Relaxed structures from a DFT study of Te on As's site at the perfect screw dislocation in GaAs (F-43m)

They can include metastable forms and reference structures, such as a clean host or a free molecule. Learned potentials proposed many of the starting structures, and made any amorphous part.

The defect in the dipole's cell (As287Ga288Te, net moment 1 μB), relaxed in r2SCAN:
576
Lattice="21.2493 -19.6576 2.0034 20.655 19.6576 -2.0062 0 0 16.0337" pbc="T T T"
Ga 30.099 10.239 -0.964
As 13.844 9.342 -0.753
As 27.772 9.467 -0.75
Ga 13.84 6.889 -0.68
As 25.463 6.177 -0.56
Ga 16.158 10.172 -0.598
Ga 23.123 10.261 -0.566
As 16.158 12.626 -0.563
Ga 25.428 13.562 -0.592
As 18.512 6.12 -0.507
Ga 20.821 6.962 -0.488
As 20.811 9.418 -0.53
As 23.115 12.718 -0.507
Ga 18.464 13.473 -0.474
Ga 18.541 3.668 -0.363
As 18.442 15.927 -0.328
Ga 20.74 16.783 -0.296
Ga 40.726 0.398 0.022
As 20.661 19.233 -0.032
Ga 5.79 0.486 0.111
As 25.702 -3.656 0.381
Ga 14.122 -2.955 0.38
As 5.69 2.925 0.384
Ga 28.015 -2.806 0.457
Ga 30.015 0.497 0.466
Ga 35.973 3.629 0.452
Ga 8.005 3.698 0.618
As 11.853 -3.881 0.693
As 33.682 2.729 0.689
As 8.011 6.164 0.73
As 30.409 -6.937 0.829
Ga 11.809 -6.296 0.775
Ga 31.26 6.998 0.954
As 10.338 9.402 0.977
As 31.282 9.445 1.003
As 9.457 -6.964 1.123
Ga 10.332 6.941 1.059
Ga 32.721 -6.145 1.196
As 28.924 6.266 1.238
Ga 12.67 10.169 1.207
As 32.706 -3.669 1.275
As 12.728 2.783 1.327
Ga 28.906 3.843 1.34
Ga 26.61 10.287 1.296
As 15.02 6.086 1.369
As 17.328 9.371 1.421
As 24.294 9.455 1.422
As 26.614 12.747 1.365
Ga 14.986 13.44 1.427
Ga 7.041 -2.764 1.528
Ga 15.032 3.63 1.517
As 21.989 6.154 1.525
Ga 17.334 6.916 1.473
Ga 24.299 6.998 1.451
Ga 19.639 10.214 1.474
As 19.629 12.669 1.523
Ga 21.937 13.513 1.522
As 4.74 -3.637 1.584
Ga 35.032 -2.933 1.586
As 26.635 2.903 1.598
As 10.712 -0.567 1.659
As 19.709 2.848 1.678
Ga 22.011 3.698 1.663
As 21.904 15.966 1.678
As 34.937 -0.484 1.949
Ga 12.946 0.369 1.915
Ga 26.598 0.429 1.902
As 17.501 -0.454 2.019
As 24.33 -0.399 1.983
Ga 2.283 0.44 2.003
Ga 19.794 0.401 1.962
Ga 37.242 0.373 2.021
As 6.959 -0.33 2.094
As 20.017 -16.809 2.302
Ga 22.318 -15.951 2.31
As 22.196 -3.693 2.284
Ga 17.571 -2.904 2.271
Ga 24.498 -2.839 2.319
As 22.287 -13.497 2.445
As 19.924 -6.987 2.44
Ga 22.234 -6.144 2.441
As 15.27 -3.75 2.402
As 37.175 2.817 2.393
Ga 4.538 3.733 2.406
Ga 17.635 -12.737 2.496
Ga 24.599 -12.658 2.516
As 17.622 -10.281 2.545
As 24.596 -10.201 2.544
Ga 19.937 -9.441 2.491
Ga 15.28 -6.202 2.539
As 15.317 -13.572 2.609
As 26.913 -6.902 2.6
As 29.266 -3.62 2.599
Ga 10.611 -2.911 2.612
Ga 26.91 -9.356 2.675
As 9.178 3.013 2.719
Ga 12.965 -9.469 2.768
As 12.969 -7.021 2.776
Ga 29.245 -6.09 2.775
Ga 32.466 3.656 2.798
As 32.469 6.121 2.862
Ga 29.978 0.636 3
Ga 9.077 0.609 3.067
As 11.525 6.106 3.132
Ga 30.101 10.27 3.058
As 33.925 -7.04 3.193
Ga 8.286 -6.094 3.192
Ga 11.526 3.64 3.227
Ga 31.571 -2.91 3.33
As 30.111 3.043 3.291
Ga 13.845 6.909 3.332
Ga 27.763 7.034 3.288
As 13.838 9.366 3.259
As 27.773 9.485 3.278
As 8.314 -3.624 3.363
Ga 16.157 10.178 3.407
Ga 23.12 10.254 3.443
As 16.154 12.632 3.44
Ga 25.425 13.553 3.411
As 18.504 6.109 3.502
As 25.457 6.193 3.454
Ga 20.815 6.955 3.52
As 20.808 9.411 3.478
As 23.113 12.709 3.5
Ga 18.462 13.477 3.535
As 36.23 -3.763 3.564
Ga 3.547 -2.832 3.648
As 16.217 2.809 3.582
Ga 18.528 3.654 3.647
Ga 25.467 3.737 3.578
Ga 38.527 -2.91 3.695
As 23.169 2.888 3.692
As 18.438 15.933 3.681
Ga 20.736 16.788 3.716
As 27.872 -0.334 3.906
As 38.472 -0.457 3.958
As 3.389 -0.393 3.988
As 20.947 -0.427 3.993
Ga 16.264 0.371 3.964
Ga 23.219 0.438 3.963
Ga 40.759 0.401 4.008
As 20.652 19.237 3.994
As 13.936 -0.482 4.067
Ga 5.656 0.442 4.073
Ga 33.896 0.362 4.067
As 23.485 -16.77 4.29
Ga 18.831 -15.995 4.333
As 18.735 -3.728 4.29
Ga 21.034 -2.875 4.258
As 31.657 -0.569 4.313
Ga 18.762 -6.18 4.438
As 25.69 -3.64 4.386
Ga 14.079 -2.925 4.388
Ga 27.994 -2.773 4.444
As 5.713 2.909 4.393
As 18.806 -13.54 4.478
As 25.764 -13.472 4.526
Ga 21.118 -12.695 4.459
As 21.107 -10.239 4.497
Ga 23.423 -9.398 4.532
As 16.453 -7.019 4.529
As 23.411 -6.942 4.471
Ga 35.985 3.635 4.462
Ga 16.459 -9.472 4.567
Ga 25.727 -6.098 4.559
Ga 14.139 -12.751 4.657
Ga 28.078 -12.652 4.696
As 14.145 -10.302 4.72
As 28.079 -10.201 4.701
As 11.744 -3.658 4.68
As 33.683 2.782 4.671
Ga 8.001 3.834 4.678
As 30.414 -6.969 4.842
Ga 11.758 -6.141 4.777
As 7.989 6.255 4.754
Ga 30.406 -9.423 4.929
Ga 31.27 6.956 4.927
As 10.341 9.408 4.987
As 31.283 9.415 4.997
As 9.447 -6.929 5.146
Ga 10.336 6.952 5.066
Ga 32.767 -6.3 5.187
As 28.943 6.198 5.25
Ga 12.671 10.169 5.241
As 32.806 -3.882 5.252
Ga 26.595 10.301 5.308
As 12.721 2.734 5.367
Ga 28.93 3.742 5.359
As 15.014 6.07 5.378
As 17.326 9.369 5.428
As 24.287 9.454 5.435
As 26.597 12.751 5.381
Ga 14.989 13.425 5.44
Ga 7.06 -2.806 5.503
Ga 15.03 3.607 5.536
As 21.981 6.156 5.535
Ga 17.329 6.911 5.483
Ga 24.29 6.998 5.465
Ga 19.639 10.212 5.482
As 19.633 12.67 5.529
Ga 21.943 13.517 5.529
As 4.747 -3.652 5.585
Ga 35.076 -2.967 5.58
As 26.626 2.927 5.592
Ga 9.041 0.558 5.672
As 19.703 2.848 5.686
Ga 22.003 3.703 5.673
As 21.915 15.974 5.682
As 35.137 -0.515 5.939
Ga 19.774 0.399 5.945
Ga 26.693 0.481 5.866
As 17.493 -0.463 5.969
As 6.833 -0.386 6.025
As 24.401 -0.382 5.984
Ga 2.288 0.439 6.05
Ga 37.378 0.371 6.019
Ga 12.852 0.33 6.132
As 20.011 -16.809 6.299
Ga 22.313 -15.958 6.312
As 22.203 -3.685 6.298
Ga 17.561 -2.909 6.267
Ga 24.505 -2.826 6.334
As 15.261 -3.76 6.383
As 37.197 2.808 6.392
Ga 4.536 3.731 6.387
As 22.29 -13.504 6.451
Ga 17.631 -12.731 6.506
Ga 24.601 -12.662 6.525
Ga 19.939 -9.437 6.503
As 19.927 -6.982 6.453
Ga 15.277 -6.212 6.534
Ga 22.239 -6.139 6.453
As 15.317 -13.565 6.619
As 17.624 -10.275 6.558
As 24.591 -10.208 6.551
As 26.9 -6.93 6.601
As 29.221 -3.66 6.576
Ga 12.957 -9.474 6.739
Ga 26.91 -9.387 6.677
As 12.958 -7.021 6.723
As 9.172 2.87 6.652
Ga 29.223 -6.118 6.772
Ga 10.61 -3.011 6.828
Ga 32.423 3.646 6.781
As 31.629 -0.597 6.893
As 32.456 6.112 6.863
Ga 31.563 -3.03 7.138
As 10.696 -0.587 7.083
As 11.509 6.102 7.137
Ga 30.099 10.245 7.055
As 33.923 -7.043 7.248
Ga 8.263 -6.096 7.218
Ga 11.481 3.64 7.204
As 30.104 2.9 7.315
Ga 13.84 6.888 7.34
Ga 27.759 7.038 7.264
As 13.843 9.341 7.27
As 27.769 9.481 7.272
As 8.271 -3.642 7.407
Ga 16.157 10.172 7.418
Ga 25.427 13.563 7.43
As 18.511 6.121 7.513
As 25.458 6.187 7.46
Ga 20.82 6.963 7.533
As 20.81 9.419 7.49
Ga 23.122 10.263 7.454
As 16.156 12.626 7.453
As 23.114 12.719 7.514
Ga 18.464 13.469 7.542
As 36.235 -3.783 7.58
As 16.241 2.814 7.601
Ga 25.47 3.731 7.602
Ga 38.526 -2.919 7.711
Ga 3.562 -2.824 7.652
As 23.167 2.888 7.696
Ga 18.539 3.669 7.659
As 18.444 15.924 7.689
Ga 20.741 16.781 7.722
As 27.749 -0.402 7.937
Ga 33.78 0.297 7.853
Ga 23.214 0.436 7.946
As 38.469 -0.469 8.007
As 3.49 -0.381 8.007
As 20.922 -0.422 7.992
Ga 16.428 0.379 7.971
Ga 40.746 0.398 8.037
As 20.664 19.231 7.989
As 14.187 -0.504 8.057
Ga 5.792 0.486 8.13
Ga 29.944 0.581 8.228
As 23.481 -16.768 8.298
Ga 18.841 -15.989 8.339
As 18.721 -3.722 8.297
Ga 21.023 -2.87 8.264
Ga 18.752 -6.176 8.446
As 25.69 -3.661 8.393
Ga 14.123 -2.953 8.398
As 5.691 2.925 8.401
Ga 35.976 3.616 8.444
As 18.811 -13.538 8.482
As 25.766 -13.472 8.538
Ga 21.122 -12.696 8.463
As 21.109 -10.242 8.505
Ga 23.422 -9.403 8.541
As 16.44 -7.013 8.538
As 23.409 -6.95 8.48
Ga 28.004 -2.823 8.475
Ga 16.447 -9.469 8.575
Ga 25.723 -6.114 8.566
As 33.668 2.723 8.61
Ga 8.006 3.698 8.636
Ga 14.125 -12.741 8.656
Ga 28.074 -12.632 8.74
As 14.124 -10.279 8.725
As 28.077 -10.185 8.727
As 11.853 -3.879 8.711
As 8.011 6.163 8.748
As 30.404 -6.959 8.845
Ga 11.81 -6.293 8.793
Ga 30.411 -9.418 8.941
Ga 31.276 6.969 8.927
As 10.336 9.402 8.997
As 31.288 9.423 9.006
As 9.457 -6.959 9.143
Ga 10.331 6.942 9.078
Ga 32.721 -6.182 9.192
As 32.717 -3.716 9.249
As 28.934 6.259 9.239
Ga 12.666 10.177 9.226
As 12.727 2.784 9.347
Ga 28.93 3.836 9.306
Ga 26.611 10.288 9.319
As 15.018 6.089 9.39
As 17.325 9.375 9.442
As 24.294 9.456 9.443
As 26.614 12.748 9.387
Ga 14.98 13.441 9.442
Ga 7.04 -2.763 9.548
Ga 15.031 3.632 9.537
As 21.989 6.155 9.545
Ga 17.332 6.919 9.493
Ga 24.299 7 9.472
Ga 19.636 10.215 9.494
As 19.626 12.67 9.543
Ga 21.934 13.514 9.542
As 4.74 -3.636 9.605
Ga 35.045 -2.974 9.567
As 26.651 2.901 9.589
As 10.712 -0.566 9.677
As 19.711 2.848 9.699
Ga 22.013 3.699 9.687
As 21.9 15.967 9.699
As 34.939 -0.53 9.867
Ga 12.946 0.37 9.934
Ga 26.608 0.428 9.911
As 17.502 -0.454 10.041
As 24.337 -0.398 9.996
Ga 2.286 0.439 10.022
Ga 19.795 0.402 9.99
Ga 37.247 0.35 10.014
As 6.959 -0.329 10.114
As 20.022 -16.809 10.303
Ga 22.322 -15.951 10.322
As 22.198 -3.693 10.301
Ga 17.571 -2.905 10.29
Ga 24.501 -2.838 10.338
As 15.27 -3.751 10.42
As 37.201 2.803 10.372
Ga 4.538 3.734 10.423
As 22.287 -13.498 10.46
Ga 17.631 -12.741 10.508
Ga 24.599 -12.661 10.533
Ga 19.936 -9.443 10.508
As 19.923 -6.988 10.457
Ga 22.234 -6.144 10.459
As 15.311 -13.581 10.606
As 17.62 -10.284 10.56
As 24.593 -10.205 10.561
As 26.906 -6.913 10.614
Ga 15.28 -6.204 10.556
As 29.256 -3.649 10.593
Ga 10.611 -2.911 10.631
Ga 32.39 3.67 10.634
Ga 26.906 -9.364 10.691
As 9.177 3.015 10.738
Ga 12.964 -9.472 10.779
As 12.969 -7.024 10.793
Ga 29.235 -6.106 10.787
Ga 30.069 0.584 10.763
As 32.475 6.117 10.86
Ga 9.077 0.611 11.085
Ga 30.106 10.253 11.064
As 33.915 -7.03 11.216
Ga 8.286 -6.094 11.212
As 30.108 2.978 11.249
Ga 11.525 3.643 11.245
As 11.524 6.109 11.151
Ga 31.565 -2.911 11.255
Ga 27.776 7.011 11.298
As 13.833 9.377 11.281
As 27.78 9.467 11.294
As 8.314 -3.624 11.383
Ga 13.842 6.917 11.351
Ga 16.153 10.187 11.427
Ga 25.424 13.553 11.43
As 18.504 6.11 11.52
As 25.465 6.185 11.468
Ga 20.815 6.956 11.538
As 20.807 9.412 11.496
Ga 23.119 10.254 11.462
As 16.144 12.642 11.462
As 23.112 12.709 11.518
As 36.218 -3.764 11.581
As 16.218 2.808 11.601
Ga 25.491 3.729 11.583
Ga 18.454 13.48 11.554
Ga 38.517 -2.919 11.709
Ga 3.544 -2.831 11.668
As 23.188 2.885 11.707
Ga 18.529 3.654 11.666
As 18.425 15.936 11.702
Ga 20.726 16.789 11.735
As 27.948 -0.322 11.866
As 38.456 -0.465 11.97
As 3.388 -0.392 12.009
As 20.966 -0.424 12.015
Ga 33.852 0.075 12
Ga 16.263 0.37 11.983
Ga 23.247 0.435 11.989
Ga 40.748 0.399 12.022
As 20.639 19.238 12.013
As 13.935 -0.483 12.085
Ga 5.654 0.443 12.093
As 31.575 -0.646 12.171
As 23.484 -16.77 12.305
Ga 18.854 -15.995 12.336
As 18.739 -3.727 12.308
Ga 21.04 -2.874 12.277
As 25.708 -3.633 12.398
Ga 14.078 -2.927 12.405
Ga 28.019 -2.757 12.443
As 5.712 2.91 12.411
As 18.807 -13.54 12.491
As 25.765 -13.471 12.543
Ga 21.121 -12.693 12.474
As 21.109 -10.238 12.514
Ga 23.425 -9.395 12.549
As 16.453 -7.021 12.545
As 23.416 -6.938 12.488
Ga 18.764 -6.18 12.455
Ga 36.155 3.676 12.457
Ga 16.459 -9.474 12.581
Ga 25.733 -6.091 12.575
Ga 14.149 -12.759 12.652
Ga 28.078 -12.649 12.714
As 14.145 -10.309 12.733
As 28.079 -10.198 12.718
As 11.744 -3.661 12.697
Te 33.658 2.739 12.724
Ga 8 3.837 12.696
Ga 11.758 -6.145 12.793
As 7.99 6.258 12.772
Ga 30.405 -9.413 12.947
As 30.413 -6.959 12.859
Ga 31.261 6.94 12.935
As 10.34 9.417 13.005
As 31.286 9.401 13.009
Ga 10.335 6.96 13.084
As 9.449 -6.942 13.159
Ga 32.76 -6.257 13.21
As 32.774 -3.84 13.261
As 28.954 6.153 13.263
Ga 12.665 10.19 13.262
Ga 26.6 10.292 13.321
As 12.72 2.734 13.384
Ga 28.965 3.686 13.381
As 15.013 6.071 13.393
As 17.324 9.371 13.444
As 24.291 9.448 13.45
As 26.599 12.743 13.395
Ga 7.059 -2.806 13.52
Ga 17.328 6.913 13.499
Ga 24.296 6.991 13.479
Ga 19.637 10.215 13.498
As 19.63 12.672 13.545
Ga 14.981 13.438 13.468
Ga 21.941 13.519 13.545
As 4.746 -3.652 13.604
Ga 35.06 -2.979 13.609
As 26.648 2.914 13.604
Ga 15.028 3.607 13.551
As 21.986 6.154 13.55
Ga 9.041 0.558 13.69
As 19.711 2.847 13.701
Ga 22.014 3.7 13.686
As 21.912 15.975 13.697
Ga 26.782 0.471 13.867
As 17.499 -0.463 13.985
As 35.092 -0.53 13.987
As 6.832 -0.386 14.043
As 24.462 -0.379 14.002
Ga 37.342 0.348 14.027
Ga 19.781 0.398 13.961
Ga 12.85 0.329 14.148
Ga 2.278 0.44 14.068
As 20.011 -16.81 14.315
Ga 22.314 -15.958 14.328
As 22.217 -3.68 14.315
Ga 17.562 -2.91 14.283
Ga 24.524 -2.823 14.348
As 15.262 -3.762 14.4
As 37.211 2.794 14.435
Ga 4.534 3.733 14.405
As 22.291 -13.503 14.468
Ga 17.646 -12.72 14.523
Ga 24.603 -12.658 14.542
Ga 19.944 -9.432 14.52
As 19.932 -6.978 14.47
Ga 22.245 -6.135 14.47
As 15.323 -13.546 14.632
As 17.629 -10.268 14.575
As 24.594 -10.204 14.568
As 26.91 -6.918 14.618
Ga 15.277 -6.214 14.55
As 29.244 -3.625 14.592
Ga 26.914 -9.376 14.693
As 12.958 -7.028 14.739
As 9.171 2.871 14.669
Ga 12.958 -9.481 14.753
Ga 29.231 -6.084 14.786
Ga 10.609 -3.013 14.843
As 32.442 6.172 14.913
As 10.695 -0.589 15.099
As 31.655 -0.512 15.069
Ga 32.267 3.757 15.117
Ga 8.265 -6.103 15.23
Ga 31.579 -2.932 15.178
Ga 11.481 3.641 15.219
As 11.509 6.102 15.152
As 33.911 -7.016 15.274
Ga 27.766 7.02 15.279
As 8.271 -3.647 15.421
As 30.039 2.832 15.421
As 36.216 -3.77 15.622
As 16.242 2.813 15.614
Ga 25.485 3.721 15.619
Ga 38.51 -2.913 15.735
Ga 3.56 -2.823 15.667
As 23.177 2.885 15.709
As 38.442 -0.462 16.03
As 3.487 -0.38 16.021
As 20.937 -0.42 16.003
As 27.801 -0.384 15.999
Ga 33.756 0.29 15.981
Ga 16.427 0.378 15.983
Ga 23.236 0.433 15.951
As 14.186 -0.506 16.071
As 23.477 -16.766 16.317
As 18.725 -3.72 16.312
Ga 21.028 -2.869 16.278
Ga 18.853 -15.994 16.366
As 18.812 -13.54 16.502
Ga 21.123 -12.695 16.481
As 21.111 -10.241 16.522
As 23.414 -6.947 16.498
Ga 18.754 -6.174 16.463
As 25.767 -13.469 16.555
Ga 16.45 -9.468 16.594
Ga 23.425 -9.4 16.558
As 16.441 -7.012 16.555
Ga 25.729 -6.108 16.582
Ga 14.139 -12.742 16.695
As 14.125 -10.28 16.743
As 28.08 -10.177 16.744
Ga 28.075 -12.626 16.757
Ga 30.412 -9.401 16.958
